DFT results

Compound	Symmetry	Case	Functional	Remark	Surface energy [J/m2]
Hf2Te3	R-3	(11-20) surface, 10.3 Å film	vdW-DF-cx	doubtful: it includes the strain energy of another functional's geometry	0.83